{"formula": "H3CdSI3", "sg": "P1", "xc": "LDA", "remark": "doubtful: it includes the strain energy of another functional's geometry", "formation energy [eV/atom]": -0.5}
{"formula": "AsLaRh2Sb", "sg": "P4/nmm, tetragonal", "xc": "PET-OMat-S (machine-learned potential)", "elastic constant C44 [GPa]": 43.57, "Poisson's ratio (Hill average)": 0.360, "longitudinal speed of sound in a polycrystal [km/s]": 4.348, "transverse speed of sound in a polycrystal [km/s]": 2.033, "elastic Debye temperature [K]": 248.9}
{"formula": "Mn2FeAs", "sg": "F-43m", "case": "neutral Mn vacancy (next to 4 As and 4 Mn), 32-atom cell", "xc": "PBEsol+DMFT", "largest lasting moment of a d shell in the paramagnet [μB]": 3.067, "largest instantaneous moment of a d shell [μB]": 3.307}
{"formula": "Sc6FeZn5", "sg": "Immm", "xc": "PBEsol", "density of states within about 0.4 eV of the Fermi level [states/eV per atom]": 0.702, "shear modulus (Hill average) [GPa]": 46.83, "Young's modulus (Hill average) [GPa]": 119.7, "Poisson's ratio (Hill average)": 0.278, "longitudinal speed of sound in a polycrystal [km/s]": 5.403, "transverse speed of sound in a polycrystal [km/s]": 2.998}
{"formula": "CoFe3Ta2", "sg": "P63/mmc, hexagonal", "xc": "EAM (force field)", "volume [Å³/atom]": 13}
{"formula": "alpha-Sn", "sg": "Fd-3m", "case": "Li substituting for Sn, 1 in 32", "xc": "AM05", "density of states within about 0.4 eV of the Fermi level [states/eV per atom]": 0.288}
{"formula": "VNi2Zn", "sg": "P4/mmm", "xc": "PET-OMat-S (machine-learned potential)", "formation energy [eV/atom]": -0.2}
{"formula": "Pt5S4Se6", "sg": "P3m1", "case": "Nb substituting for Pt (site 4 of 5), 20% Nb", "xc": "r2SCAN+D3(BJ)", "lattice constant a [Å]": 3.613, "lattice constant c [Å]": 27.31, "mean distance from the doped site to its 6 nearest neighbours [Å]": 2.574, "change in volume per atom [%]": 3.054}
{"formula": "AlY2Zn2", "case": "(100) surface slab, thickness t ≈ 10 Å (ordered-cell indices), Gd substitution at the outermost Y sites", "xc": "r²SCAN", "theoretical band gap [eV]": 0.0}
{"formula": "Mg2Pd4Sc3", "sg": "P-3m1, trigonal", "xc": "r²SCAN", "density of states within about 0.2 eV of the Fermi level [states/eV per atom]": 0.700}
{"formula": "Co2PdNi", "sg": "I-4m2", "case": "(100) surface, 3.6 Å film", "xc": "PBEsol", "work function [eV]": 4.9}
{"formula": "In4P3Sb", "sg": "P1, triclinic", "case": "neutral V_{P} defect (site 1 of 3), 32-atom supercell", "xc": "LDA", "remark": "doubtful", "net spin moment of the cell [μB]": 0.254, "largest spin moment on one atom [μB]": 0.047}
{"formula": "Au2CuNi3Sn2", "sg": "Pm, monoclinic", "case": "neutral V_{Au} defect (next to 2 Au, 6 Ni and 4 Sn), 32-atom supercell", "xc": "HSE06", "density of states within about 0.4 eV of the Fermi level [states/eV per atom]": 0.379}
{"formula": "Cd2CuGaS4", "sg": "Cm, monoclinic", "case": "(010) surface plane, 7.8 Å thin film", "xc": "HSE06", "electron affinity [eV]": 3.7}
{"formula": "Ag2AuSn", "sg": "Cmcm, orthorhombic", "xc": "PBEsol", "density of states within about 0.4 eV of the Fermi level [states/eV per atom]": 0.315, "highest zone-centre vibration of the computed cell [cm⁻¹]": 156.6}
{"formula": "CoPt2", "sg": "I4/mmm", "case": "Ni substituting for Pt, 1 in 18", "xc": "PBEsol+DMFT", "largest lasting moment of a d shell in the paramagnet [μB]": 1.480, "largest instantaneous moment of a d shell [μB]": 1.887}
{"formula": "Al3As8Ga5", "sg": "P-4m2, tetragonal", "case": "Si_{As} defect (next to 1 Al and 3 Ga), 1 of 32 replaced", "xc": "PET-OMAD-S (machine-learned potential)", "substitution energy [eV]": 1.2}
{"formula": "Be2F8K2Sr", "sg": "R-3m, rhombohedral", "case": "Ga_{Be} defect, 1 of 8 replaced", "xc": "r²SCAN", "net spin moment of the cell [μB]": 1}
{"formula": "Al2RhRu3Ti2", "sg": "Pmm2, orthorhombic", "case": "Ni_{Ru} defect (next to 2 Al, 2 Rh, 4 Ru and 6 Ti), 1 of 12 replaced", "xc": "r²SCAN", "lattice constant a [Å]": 3.037, "lattice constant b [Å]": 4.264, "lattice constant c [Å]": 8.520, "mean distance from the doped site to its 14 nearest neighbours [Å]": 2.795, "change in volume per atom [%]": -0.425}
{"formula": "strontium hexaboride (SrB6)", "sg": "Pm-3m, cubic", "case": "Ca_{Sr} defect, 1 of 8 replaced", "xc": "PET-OMat-S (machine-learned potential)", "substitution energy [eV]": 0.3}
{"formula": "Ir2O7Sr2", "sg": "Fd-3m, cubic", "case": "neutral V_{Sr} defect, 44-atom supercell", "xc": "r²SCAN", "remark": "doubtful: the cells may be in different spin or electronic states, so their differences needn't come from the stated change", "density of states within about 0.4 eV of the Fermi level [states/eV per atom]": 0.625, "spin polarisation near the Fermi level [%]": -17.19, "net spin moment of the cell [μB]": 4.596, "largest spin moment on one atom [μB]": 0.619}
{"formula": "CoCu3", "sg": "C2/m", "case": "(010) surface, 7.4 Å film", "xc": "r²SCAN", "density of states within about 0.2 eV of the Fermi level [states/eV per atom]": 0.544, "spin polarisation near the Fermi level [%]": -28.89, "largest spin moment on one atom [μB]": 1.996}
{"formula": "As2Ga3InN2", "sg": "Pm, monoclinic", "case": "neutral V_{Ga} defect (site 1 of 3), 32-atom supercell", "xc": "OFR2", "density of states within about 0.4 eV of the Fermi level [states/eV per atom]": 0.141}
{"formula": "Ba2MgSr", "sg": "P4/mmm, tetragonal", "xc": "PBEsol", "volume [Å³/atom]": 48}